Calculated properties

CH₃C(O)CHCCCH/Rh(100) adsorption system by r2SCAN+rVV10//rev-vdW-DF2 (remark: the same calculation in rev-vdW-DF2 missed its lab check) => E_form (ref. CH₄(g), H₂O(g), H₂(g)) 5.97 eV